Y6SnAs2Te3 [C2/m] | r2SCAN+rVV10 | 5p-projected local density of states at the Fermi level per eV per tellurium atom 0.078
Ca₂LiBr₅ [Cmcm] | r2SCAN+rVV10 | energy offset between the first and second valence bands 0.18 eV
Al₃Cu₂Ca [P6/mmm] | r²SCAN | 3d-projected local density of states at the Fermi level per eV per calcium atom 0.29 | 3d-projected local density of states at the Fermi level per eV per copper atom 0.069 | 3p-projected local density of states at the Fermi level per eV per aluminum atom 0.27
UK₃Ge₂O₈ [P3̄m1] | r2SCAN+U | main component Vzz of the EFG tensor at Ge -13.3 ×10²¹ V/m² | EFG asymmetry (Ge) 0.00 | modulus of the germanium nuclear quadrupole coupling e²Qq/h 63.2 MHz | highest-frequency Ge NQR line 10.5 MHz
Ca8Mg2Sn [Immm] | r²SCAN | real dielectric function ε1(633 nm) -5.8 | dielectric loss factor ε″ at 633 nm wavelength 8.4
InRuLa₂ [Cmcm] | r²SCAN | 5d-projected local density of states at the Fermi level per eV per lanthanum atom 0.87 | 4f-projected local density of states at the Fermi level per eV per lanthanum atom 0.092 | 4d-projected local density of states at the Fermi level per eV per ruthenium atom 0.45 | 5s-projected local density of states at the Fermi level per eV per indium atom 0.063 | 5p-projected local density of states at the Fermi level per eV per indium atom 0.83
La2MgNi3Sb4 [P-4m2] | r²SCAN | antimony 5s occupation number per atom 1.6 | centre of gravity of the occupied Sb 5s states with respect to the Fermi energy -10.19 eV | antimony 5p occupation number per atom 3.7 | centre of gravity of the occupied Sb 5p states with respect to the Fermi energy -3.77 eV
monoclinic Cr₂Rb₂O₇ [P2₁/c] | r²SCAN | average electron effective mass 36.00 mₑ
Zn₃Mg₉Y [C2/m] | r²SCAN | V/N 20.6 Å^3/atom
SnGa₂Mg₈ [C2/m] | r²SCAN (remark: metallic, and in good metals electrons carry most of the heat) | bulk-to-shear modulus ratio 2.21 | longitudinal speed of sound 4.73 km/s | sound velocity vT (shear mode) 2.51 km/s | average sound speed v_avg 2.81 km/s | Debye temperature 302 K | minimum lattice thermal conductivity 0.71 W/(m K)
InAg₂CaF₈ [P2/m] | r²SCAN | local magnetic moment on Ag 0.33 μ_B
TiLaO₃Br [C2/m] | HSE | calculated Eg^dir 4.56 eV | calculated band gap including spin-orbit coupling 4.48 eV
AgYSrS₃ [Cmcm] | r²SCAN | mean Bader effective charge QB of Ag 0.20 e | mean Bader effective charge QB of Sr 1.57 e | mean Bader effective charge QB of Y 2.02 e | mean Bader effective charge QB of S -1.26 e
Pd₁₂GeBi₃ [P4/mmm] | r²SCAN | formation energy from the elements -0.24 eV per atom
InMg₃Ba₂ [R3̄m] | r²SCAN | 5d-projected local density of states at the Fermi level per eV per barium atom 1.22 | 5s-projected local density of states at the Fermi level per eV per indium atom 0.035 | 5p-projected local density of states at the Fermi level per eV per indium atom 0.61
SbS [P-3m1] | r2SCAN+rVV10 | elastic tensor component C11 92.9 GPa | elastic tensor component C12 32.6 GPa | elastic tensor component C13 23.1 GPa | elastic tensor component C33 26.8 GPa | elastic tensor component C44 18.3 GPa | elastic tensor component C14 10.3 GPa
BiAgF₄ [I4₁/amd] | r²SCAN | electron effective mass for density of states calculations 4.3 mₑ | effective conduction band density of states (300 K) 2.2e+20 cm⁻³ | splitting between the lowest and second-lowest conduction bands 1.02 eV | effective hole mass 11 mₑ | DOS effective mass m*_DOS (holes) 8.6 mₑ | valence band effective density of states Nv at 300 K 6.3e+20 cm⁻³
MnZn2H5 [Imm2] | r2SCAN shifted to the HSE06 gap | index of refraction for a-polarized light (589 nm) 2.46 | index of refraction for b-polarized light (589 nm) 2.45 | nc(589 nm) 2.43
KBrO₄ [Pnma] | r2SCAN shifted to the HSE06 gap | direct optical absorption onset E_onset at 1 μm⁻¹ 6.25 eV | calculated absorption onset energy minus bandgap 0.62 eV | direct optical absorption onset E_onset at 10 μm⁻¹ 6.76 eV | linear absorption coefficient (direct transitions, 589 nm) 0.00 per μm | ideal PCE at 0.5 μm absorber thickness (direct transitions only) 0.0 %
Ir₅Zr₄Y [P4/mmm] | r²SCAN | resistivity × MFP, worst axis 39.0 ×10⁻¹⁶ Ω m²
ZrTaMoIr [F-43m] | r²SCAN | mean Bader effective charge QB of Zr 1.55 e | mean Bader effective charge QB of Ta 1.03 e | mean Bader effective charge QB of Mo -0.52 e | mean Bader effective charge QB of Ir -2.07 e
NiCa₂Ge [R3m] | r2SCAN+rVV10 | formation energy from the elements -0.46 eV per atom
Ga₂Au₄Cu₃ [C2/m] | r²SCAN | main component Vzz of the EFG tensor at Ga 1.82 ×10²¹ V/m² | EFG asymmetry (Ga) 0.24 | modulus of the gallium nuclear quadrupole coupling e²Qq/h 7.52 MHz | highest-frequency Ga NQR line 3.80 MHz
GaCu₂Pt₃ [Cmmm] | r²SCAN | shear modulus 65.2 GPa | Young's modulus E 177 GPa | Poisson's ratio 0.36 | theoretical density 15.7 g/cm³ | B 210 GPa | universal anisotropy index (5G_V/GR + KV/KR − 6) 1.1